Calculated properties

Crystal; Case; Functional; Remark; Result
isolated Ru adatom at the B step of Ru(0001) (triangular microfacet) whose edge row has Ge in every third site; -; GGA-PBEsol; "the adatom is metastable, as it's lower once it enters or rearranges the surface; functionals disagree on its spin; the added element's arrangement is assumed"; energy at the step's foot relative to the terrace -0.536 eV
a free-standing (001) film of 4 cation layers cut from tetragonal (P42/nmc) ZrO2; indexed on a 3.6 × 3.6 × 5.2 Å cell, with 2 H2O taken up on each face per 26 Å² cell; r2SCAN on r2SCAN+rVV10 geometries; "not checked against measurements; the film left that phase as it relaxed, and what it became depends on the search"; "excess energy per surface area (mean of both faces, relative to the crystal and free H2O at 0 K) -0.197 J/m²; energy relative to the bulk monoclinic (P21/c) phase and free H2O at 0 K 0.5 meV per cation"
gas-phase dissociative ionization e⁻ + SnMeBr3 → SnMeBr2⁺ + Br + 2 e⁻; -; CCSD(T)//ωB97X-D3(BJ); not checked against measurements; thermochemical threshold energy at 0 K 10.78 eV
vacant O site in amorphous InGaZnO4 (270 K/ps quench); realization no. 5 of the 168-atom cell, electron chemical potential at the CBM, atomic reference ½O2; DD-PBE0; "a learned potential made the glass; not checked against measurements"; formation energy at the most stable site (charge 0) 2.11 eV